{"compound": "SnSi4C5", "space_group": "I-4m2", "system": "+1.5% biaxial strain in the (001) plane, other dimensions held", "method": "GGA-PBE", "energy relative to the unstrained cell [meV/atom]": 7.070, "mean in-plane stress, positive in tension [GPa]": 6.447}
{"compound": "Ge3SiO8", "space_group": "Cmmm", "system": "+2% biaxial strain in the (001) plane", "method": "GGA-PBEsol", "energy relative to the unstrained cell [meV/atom]": 7.888, "mean in-plane stress, positive in tension [GPa]": 7.022}